Computed values

- Ni2AgKF6 (201) surface (P4/mmm, No. 123): r2SCAN+U surface energy 0.72 J/m²
- Ba3SiI2 (101) surface (Fddd, No. 70): r2SCAN+rVV10 surface energy 0.44 J/m²
- Cd4BaGe3 (102) surface (P4/mmm, No. 123): r2SCAN meta-GGA surface energy 0.51 J/m²
- IrAl2O6 (10-11) surface (P321, No. 150): r2SCAN meta-GGA surface energy 1.27 J/m²
- Ca2P2Se6 (010) surface (P21/c, No. 14): r2SCAN meta-GGA surface energy 0.30 J/m²
- ZrBa6S8 (100) surface (Fm-3m, No. 225): r2SCAN meta-GGA surface energy 0.35 J/m²
- cadmium metaarsenate (CdAs2O6) (P-31m, No. 162), (10-12) surface plane: r2SCAN meta-GGA surface energy 0.91 J/m²
- Ni4HfAs2 (210) surface (P42/mnm, No. 136), without spin polarization: r2SCAN meta-GGA surface energy 1.60 J/m²
- Heusler MnCo2Sb (110) surface: r2SCAN meta-GGA surface energy 1.60 J/m²
- Ir3Fe5 (112) surface (Cmmm, No. 65): r2SCAN meta-GGA surface energy 2.62 J/m²
- Sn2CuCoHf2 (10-12) surface (P3m1, No. 156), without spin polarization: r2SCAN meta-GGA surface energy 1.72 J/m²
- SnNi2Sc2 (110) surface (Cmmm, No. 65), without spin polarization: r2SCAN meta-GGA surface energy 1.53 J/m²